Calculated properties

Calculations on Li2NbBiO6 (R-3) (+2.25% biaxial strain in the (0001) plane, other dimensions held) with DFT-PBE yield a static k value of 57.6.
Calculations on YGaAl2N4 (P-42m) with DFT-PBEsol yield a static k value of 11.2.
Calculations on Mg₂ZnO₃ (#164) (-1.2% uniaxial deformation along [0001]) with DFT-r2SCAN yield a static k value of 13.1.
When unstrained GaN (P63mc) is measured, the static permittivity is 9 (300 K). With DFT-PBEsol, we obtain for wurtzite gallium nitride (#186) ((0001)-plane biaxial strain: +1%) a static k value of 10.7.
Calculations on 2H-ScCuO2 (P63/mmc) (+1.6% biaxial strain in the (0001) plane) with DFT-PBE yield a static k value of 15.2.
With DFT-PBE, we obtain for MgSe (magnesium selenide) (#186) (fixed MgS cell) a static k value of 6.4.
When TlCl (cubic, Pm-3m) is measured, the static permittivity is 31.9 (at 2 MHz). With DFT-PBE, we obtain for TlCl (Fm-3m) (remark: doubtful) a static k value of 24.8.
In the lab, LaScO3 (Pnma) shows a static permittivity of 30 (298 K). With DFT-PBEsol, we obtain for LaScO₃ (lanthanum scandate) (#156) a static k value of 23.8.
With DFT-PBE, we obtain for AlB₃N₄ (#160) (at 4.5 GPa) a static k value of 8.6.
Calculations on ThCN (#12) with DFT-PBEsol yield a static k value of 19.8.
In experiments on KCl (Fm-3m), the static permittivity is 4.84 (NaCl type). With DFT-PBE, we obtain for rock-salt potassium chloride a static k value of 5.6.
With DFT (LDA), we obtain for KLi₂BN₂ (#139) (ε_biax = +1.5% in the (110) plane, all other strains zero) a static k value of 12.5.